crystal  space group  case  theory  result
TlSr3N  C2/m, no. 12  -  r2SCAN  compression modulus 26 GPa
YWN3  C2/c  -  r2SCAN  density 6.90 g/cc; energy relative to the most stable decomposition products 14 meV per atom; crystal binding energy relative to isolated atoms 6.50 eV/atom
Cu2HgSnSe2S2  C2  -  r2SCAN  modulus of elasticity in shear 23 GPa; Young's modulus 62 GPa
AlSiCN  P3m1, no. 156  -  HSE06  theoretical energy band gap 4.09 eV
(021)-oriented Pd4Si surface  Cmmm, no. 65  -  r2SCAN  vacuum work function 4.81 eV
VTiLi2O5  P4/nmm, no. 129  neutral missing Ti atom  r2SCAN+U  M_tot(with vacancy) − M_tot(pristine) 0.00 μB
(11-1)-oriented C4S6 surface  P21/c, no. 14  -  r2SCAN+rVV10  surface formation energy 0.19 J m-2
Os3Mn5  Cmmm, no. 65  -  r2SCAN  elongation of the Wulff shape 1; equilibrium crystal shape (ECS) flatness 1.03; weighted surface energy γ̄ (Wulff shape) 2.403 J m-2; formation energy of a 5 nm nanoparticle 0.178 eV/atom; sphericity of the equilibrium crystal shape 0.95
(30-31)-oriented CuY3SiS7 surface  P63, no. 173  -  r2SCAN  surface formation energy 0.75 J m-2
Ba6Y2Ga4O15  P2/c  (101) surface  r2SCAN  surface formation energy 0.94 J m-2
La5Mo2O12  C2/m  neutral O vacancy  r2SCAN  M_tot(with vacancy) − M_tot(pristine) 0.00 μB
tetragonal rutile tin dioxide  -  N-for-O substitution  the study of a defect in DD-RSH-CAM (with r2SCAN's lattice and size correction)  DD-RSH-CAM donor transition level below the conduction band minimum 3.87 eV; DD-RSH-CAM acceptor transition level of the defect relative to the valence band maximum 3.74 eV; DD-RSH-CAM depth of the defect's deepest level from the nearer band edge 0.41 eV